DFT results

Ti3SnO [Cmcm]
functional: r2SCAN meta-GGA
formation energy: -1.31 eV per atom

SnTaS2 [P63/mmc, No. 194]
functional: r2SCAN meta-GGA
formation energy: -0.94 eV per atom

Cs5GeAs3 [Pnma, No. 62]
functional: HSE06 hybrid DFT
formation energy: -0.45 eV per atom

Mn5Fe2H13 [R3m]
functional: r2SCAN meta-GGA
formation energy: -0.05 eV per atom

NaBiSe2 [C2/c, No. 15]
functional: r2SCAN+rVV10
formation energy: -0.83 eV per atom

DyTa7O19 [P-6c2]
functional: r2SCAN meta-GGA
formation energy: -3.20 eV per atom

RhVO4 [P-421m], no spin
functional: r2SCAN+U
formation energy: -1.77 eV per atom

Ag6Mg7Al4Se16 [I-43m, No. 217]
functional: r2SCAN+rVV10
formation energy: -0.91 eV per atom